Simulation summary

r2SCAN gives tetragonal Bi$_2$IO$_4$Yb [P4/mmm] (at 300 K) a lattice contribution to the thermal conductivity of 6.0 W/(m K), a lattice thermal conductivity without isotope scattering of 6.0 W/(m K), a lattice thermal conductivity at a grain size of 100 nm of 4.5 W/(m K), a lattice thermal diffusivity of 3.0 mm²/s, a constant-volume heat capacity of 1.96 MJ/(m³ K) and a C$_v$-weighted anharmonic phonon linewidth as % of frequency of 2.9.
r2SCAN gives monoclinic BaMg$_3$N$_4$Ti [Cm] (at 300 K) a lattice contribution to the thermal conductivity of 8.2 W/(m K), a lattice thermal conductivity without isotope scattering of 8.4 W/(m K), a lattice thermal conductivity at a grain size of 100 nm of 5.3 W/(m K), a lattice thermal diffusivity of 3.6 mm²/s, a constant-volume heat capacity of 2.27 MJ/(m³ K) and a C$_v$-weighted anharmonic phonon linewidth as % of frequency of 1.2.
r2SCAN+rVV10 gives rhombohedral GeRhTe$_3$ [R$\bar{3}$] (at 300 K) a lattice thermal conductivity along the a axis of 17 W/(m K), a phonon thermal conductivity along b of 17 W/(m K) and a κ$_L$,c of 1.6 W/(m K).
r2SCAN+rVV10 gives WMo3Te4S4 [P-6m2] (at 600 K) (remark: metallic, and in good metals electrons carry most of the heat; the lattice part leaves out scattering by electrons, so may be too high) a lattice contribution to the thermal conductivity of 17 W/(m K), a lattice thermal conductivity without isotope scattering of 18 W/(m K), a lattice thermal conductivity at a grain size of 100 nm of 9.8 W/(m K), a lattice thermal diffusivity of 9.0 mm²/s, a constant-volume heat capacity of 1.87 MJ/(m³ K) and a C$_v$-weighted anharmonic phonon linewidth as % of frequency of 0.77.
r2SCAN gives rhombohedral OZr$_3$ [R$\bar{3}$c] (at 600 K) (remark: metallic, and in good metals electrons carry most of the heat; by r2SCAN, their part is 13 W/(m K) at 300 K; the lattice part leaves out scattering by electrons, so may be too high) a lattice thermal conductivity along the a axis of 7.7 W/(m K), a phonon thermal conductivity along b of 7.7 W/(m K) and a κ$_L$,c of 9.3 W/(m K).
r2SCAN gives BaGe(AsO4)2 [C2/m] (at 600 K) a lattice thermal conductivity along the a axis of 1.3 W/(m K), a phonon thermal conductivity along b of 2.0 W/(m K) and a κ$_L$,c of 1.1 W/(m K).
r2SCAN predicts that rhombohedral Al$_2$C$_3$N$_6$ [R$\bar{3}$c] (at 600 K) has a lattice thermal conductivity along the a axis of 5.6 W/(m K), a phonon thermal conductivity along b of 5.6 W/(m K) and a κ$_L$,c of 8.8 W/(m K).
r2SCAN+U gives tetragonal O$_9$SrV$_4$ [P4/n] (at 600 K) a lattice contribution to the thermal conductivity of 3.7 W/(m K), a lattice thermal conductivity without isotope scattering of 3.7 W/(m K), a lattice thermal conductivity at a grain size of 100 nm of 2.9 W/(m K), a lattice thermal diffusivity of 1.3 mm²/s, a constant-volume heat capacity of 2.83 MJ/(m³ K) and a C$_v$-weighted anharmonic phonon linewidth as % of frequency of 2.9.